crystal, space group, system, functional, remark, ¹⁷O A_iso [MHz], "axial component of the ¹⁷O hyperfine tensor, (A∥ − A_iso)/2 [MHz]", ¹⁷O quadrupole coupling constant [MHz], quadrupolar asymmetry parameter ηQ, N↑ − N↓ in the atom's Voronoi cell [electrons], Ns↑ − Ns↓ in the atom's PAW sphere [electrons]
monoclinic HfO2, P21/c, "vanadium (V, which isn't a vacancy) on Hf's site, charge +2, spin 1/2, about C1 symmetry, nucleus: O with 3 Hf at 2.05 to 2.14 Å, 2.55 Å from the atom with the most spin", HSE06, "a lower, rearranged state exists", -17.5, -19.0, -1.08, 0.64, 0.111, 0.003